First-principles data

amorphous 1:1:2 indium-gallium-zinc oxide, O atom (bonded to 2 In and 2 Zn; 2.04 Å from the defect) at an O vacancy with one H 4.3 Å away (charge -1; as H on metal; the missing O was bonded to 2 In and 2 Zn; the metals nearest to the vacant site are In at 1.7 Å, Zn at 1.9 Å, Zn at 2.0 Å, Zn at 2.6 Å and Zn at 3.3 Å)
functional: DFT (r2SCAN)
remark: not checked against measurements; a learned potential made the glass; it may ionize in a larger cell; metals trap two of the electrons, and in HSE06 such forms are almost never as stable as charge +1; includes a lasting rearrangement of the glass; without the cell's charged background, about 0.2 eV higher per unit of positive charge; with the core hole its sign may differ
ΔEB(O 1s, initial state) with respect to the pristine-film O average: 0.00 eV
O 1s binding energy shift without final-state effects, relative to the same atom in the absence of the defect: -0.29 eV

amorphous 3:2:1 indium-gallium-zinc oxide, O atom (neighbours Ga at 1.84 Å (which has 4 O), Ga at 1.86 Å (4 O), Zn at 2.13 Å (4 O), In at 2.62 Å (6 O)), defect-free, quenched sample 3
functional: DFT (r2SCAN)
remark: not checked against measurements; a learned potential made the glass
ΔEB(O 1s, initial state) with respect to the pristine-film O average: 0.43 eV

amorphous In-Ga-Zn oxide (In:Ga:Zn = 5:1:6), O atom (bonded to 2 Ga and 1 Zn; 3.28 Å from the defect) at interstitial H (charge -1; as H on metal; nearest metals In at 1.9 Å, In at 2.1 Å, Zn at 2.7 Å, Zn at 2.9 Å and In at 3.1 Å)
functional: DFT (r2SCAN)
remark: not checked against measurements; a learned potential made the glass; usually not the lowest form at this charge; without the cell's charged background, about 0.2 eV higher per unit of positive charge; with the core hole its sign may differ
ΔEB(O 1s, initial state) with respect to the pristine-film O average: 0.43 eV
O 1s binding energy shift without final-state effects, relative to the same atom in the absence of the defect: 0.04 eV

amorphous 3:1:1 indium-gallium-zinc oxide, O atom (bonded to 2 In and 1 Zn; 3.31 Å from the defect) at an O vacancy (charge 0; the missing O was bonded to 2 In and 1 Ga; nearest metals In at 1.4 Å, Ga at 1.8 Å, In at 2.9 Å, In at 3.3 Å and Zn at 3.5 Å)
functional: DFT (r2SCAN)
remark: not checked against measurements; a learned potential made the glass; includes a lasting rearrangement of the glass; with the core hole its sign may differ
ΔEB(O 1s, initial state) with respect to the pristine-film O average: -0.13 eV
O 1s binding energy shift without final-state effects, relative to the same atom in the absence of the defect: 0.21 eV

amorphous 4:2:3 indium-gallium-zinc oxide, O atom (bonded to 2 In and 2 Zn; 3.66 Å from the defect) at an O vacancy (charge 0; the missing O was bonded to 2 In and 2 Zn; nearest metals Zn at 1.8 Å, In at 1.9 Å, Zn at 2.1 Å, In at 2.4 Å and Ga at 3.4 Å)
functional: DFT (r2SCAN)
remark: not checked against measurements; a learned potential made the glass; with the core hole its sign may differ
ΔEB(O 1s, initial state) with respect to the pristine-film O average: -0.19 eV
O 1s binding energy shift without final-state effects, relative to the same atom in the absence of the defect: -0.03 eV

amorphous InGaZnO4 with a low mass density of 4.75 g cm⁻³, O atom (bonded to 1 In, 1 Ga and 1 Zn; 3.30 Å from the defect) at two interstitial H from a split H2 (charge 0; as one H on metal and a hydroxyl; the metals nearest to either H are Zn at 1.9 Å, In at 1.9 Å, Ga at 2.4 Å, In at 2.5 Å and Zn at 3.2 Å)
functional: DFT (r2SCAN)
remark: not checked against measurements; a learned potential made the glass; with the core hole its sign may differ
ΔEB(O 1s, initial state) with respect to the pristine-film O average: 0.18 eV
O 1s binding energy shift without final-state effects, relative to the same atom in the absence of the defect: 0.07 eV

a-Ga-Zn-O (cation ratio Ga:Zn = 5:1), O atom (bonded to 3 Ga; 2.77 Å from the defect) at interstitial H (charge -1; as a hydroxyl; nearest metals Ga at 2.5 Å, Ga at 2.5 Å, Ga at 2.5 Å, Zn at 2.6 Å and Ga at 3.2 Å)
functional: DFT (r2SCAN)
remark: not checked against measurements; a learned potential made the glass; metals trap two of the electrons; without the cell's charged background, about 0.2 eV higher per unit of positive charge; with the core hole its sign may differ
ΔEB(O 1s, initial state) with respect to the pristine-film O average: 0.53 eV
O 1s binding energy shift without final-state effects, relative to the same atom in the absence of the defect: 0.02 eV

amorphous In-Ga oxide (In:Ga = 3:1), O atom (bonded to 2 In and 1 Ga; 2.80 Å from the defect) at an O vacancy holding one H (charge -1; as H on metal; the missing O was bonded to 2 In and 2 Ga; nearest metals Ga at 1.8 Å, In at 2.3 Å, In at 2.6 Å, Ga at 3.4 Å and Ga at 3.5 Å)
functional: DFT (r2SCAN)
remark: not checked against measurements; a learned potential made the glass; the structure isn't a minimum in HSE06; it may ionize in a larger cell; metals trap two of the electrons, and in HSE06 such forms are almost never as stable as charge +1; includes a lasting rearrangement of the glass; without the cell's charged background, about 0.2 eV higher per unit of positive charge; with the core hole its sign may differ
ΔEB(O 1s, initial state) with respect to the pristine-film O average: -0.22 eV
O 1s binding energy shift without final-state effects, relative to the same atom in the absence of the defect: -0.12 eV

a-In-Zn-O (cation ratio In:Zn = 2:1), O atom (bonded to 4 Zn; 3.45 Å from the defect) at an O vacancy with one H 3.7 Å away (charge -1; as H on metal; the missing O was bonded to 1 In and 2 Zn; the metals nearest to the vacant site are Zn at 1.7 Å, In at 1.8 Å, Zn at 1.8 Å, Zn at 3.0 Å and In at 3.4 Å)
functional: DFT (r2SCAN)
remark: not checked against measurements; a learned potential made the glass; it may ionize in a larger cell; metals trap two of the electrons, and in HSE06 such forms are almost never as stable as charge +1; without the cell's charged background, about 0.2 eV higher per unit of positive charge; with the core hole its sign may differ
ΔEB(O 1s, initial state) with respect to the pristine-film O average: -0.14 eV
O 1s binding energy shift without final-state effects, relative to the same atom in the absence of the defect: 0.01 eV

amorphous 10:1:1 indium-gallium-zinc oxide, O atom (bonded to 3 In; 3.18 Å from the defect) at interstitial H (charge +1; as a hydroxyl; nearest metals Zn at 2.5 Å, In at 2.7 Å, In at 2.8 Å, In at 2.8 Å and In at 3.4 Å)
functional: DFT (r2SCAN)
remark: not checked against measurements; a learned potential made the glass; without the cell's charged background, about 0.2 eV higher per unit of positive charge; with the core hole its sign may differ
ΔEB(O 1s, initial state) with respect to the pristine-film O average: -0.46 eV
O 1s binding energy shift without final-state effects, relative to the same atom in the absence of the defect: 0.13 eV

amorphous Ga-Zn oxide (Ga:Zn = 1:1), O atom (bonded to 2 Ga and 1 Zn; 3.69 Å from the defect) at interstitial H (charge -1; as H on metal; nearest metals Zn at 1.6 Å, Zn at 1.8 Å, Ga at 2.8 Å, Zn at 2.9 Å and Zn at 2.9 Å)
functional: DFT (r2SCAN)
remark: not checked against measurements; a learned potential made the glass; usually not the lowest form at this charge; without the cell's charged background, about 0.2 eV higher per unit of positive charge; with the core hole its sign may differ
ΔEB(O 1s, initial state) with respect to the pristine-film O average: 0.14 eV
O 1s binding energy shift without final-state effects, relative to the same atom in the absence of the defect: -0.07 eV

amorphous In-Ga-Zn oxide (In:Ga:Zn = 1:3:6), O atom (bonded to 4 Zn; 2.49 Å from the defect) at an O vacancy with one H 2.5 Å away (charge -1; as H on metal; the missing O was bonded to 1 Ga and 2 Zn; the metals nearest to the vacant site are Zn at 1.3 Å, Ga at 1.7 Å, Ga at 2.8 Å, Zn at 2.9 Å and Zn at 3.4 Å)
functional: DFT (r2SCAN)
remark: not checked against measurements; a learned potential made the glass; metals trap two of the electrons, and in HSE06 such forms are almost never as stable as charge +1; without the cell's charged background, about 0.2 eV higher per unit of positive charge; with the core hole its sign may differ
ΔEB(O 1s, initial state) with respect to the pristine-film O average: -0.11 eV
O 1s binding energy shift without final-state effects, relative to the same atom in the absence of the defect: -0.11 eV

a-In-Ga-O (cation ratio In:Ga = 1:1), O atom (bonded to 2 In and 1 Ga; 2.54 Å from the defect) at an O vacancy (charge +2; the missing O was bonded to 3 In; nearest metals In at 2.7 Å, In at 2.7 Å, Ga at 2.8 Å, In at 2.9 Å and In at 3.2 Å)
functional: DFT (r2SCAN)
remark: not checked against measurements; a learned potential made the glass; without the cell's charged background, about 0.2 eV higher per unit of positive charge; with the core hole its sign may differ
ΔEB(O 1s, initial state) with respect to the pristine-film O average: -0.23 eV
O 1s binding energy shift without final-state effects, relative to the same atom in the absence of the defect: 0.05 eV

a-In-Zn-O (cation ratio In:Zn = 5:1), O atom (of a hydroxyl; neighbours Zn at 2.07 Å (which has 4 O), In at 2.14 Å (5 O); H at 0.994 Å; 0.99 Å from the defect) at interstitial H (charge -1; as a hydroxyl; nearest metals Zn at 2.5 Å, In at 2.6 Å, In at 2.9 Å, In at 2.9 Å and In at 3.0 Å)
functional: DFT (r2SCAN)
remark: not checked against measurements; a learned potential made the glass; it may ionize in a larger cell; metals trap two of the electrons, and in HSE06 such forms are almost never as stable as charge +1; without the cell's charged background, about 0.2 eV higher per unit of positive charge; with the core hole its sign may differ
ΔEB(O 1s, initial state) with respect to the pristine-film O average: 0.41 eV
O 1s binding energy shift without final-state effects, relative to the same atom in the absence of the defect: 0.12 eV

amorphous 1:4:1 indium-gallium-zinc oxide, O atom (bonded to 3 Ga; 2.34 Å from the defect) at interstitial H (charge -1; as a hydroxyl; nearest metals Ga at 2.4 Å, Zn at 2.4 Å, Ga at 2.5 Å, Ga at 2.5 Å and In at 2.8 Å)
functional: DFT (r2SCAN)
remark: not checked against measurements; a learned potential made the glass; metals trap two of the electrons, and in HSE06 such forms are almost never as stable as charge +1; without the cell's charged background, about 0.2 eV higher per unit of positive charge; with the core hole its sign may differ
ΔEB(O 1s, initial state) with respect to the pristine-film O average: -0.03 eV
O 1s binding energy shift without final-state effects, relative to the same atom in the absence of the defect: -0.32 eV

amorphous In-Ga-Zn oxide (In:Ga:Zn = 2:1:2), O atom (bonded to 2 In and 1 Zn; to 3 In and 1 Zn without the defect; 3.02 Å from the defect) at interstitial H (charge +1; as a hydroxyl; nearest metals Zn at 2.5 Å, Zn at 2.5 Å, Ga at 2.5 Å, In at 2.7 Å and In at 3.2 Å)
functional: DFT (r2SCAN)
remark: not checked against measurements; a learned potential made the glass; without the cell's charged background, about 0.2 eV higher per unit of positive charge; with the core hole its sign may differ
ΔEB(O 1s, initial state) with respect to the pristine-film O average: -0.45 eV
O 1s binding energy shift without final-state effects, relative to the same atom in the absence of the defect: -0.01 eV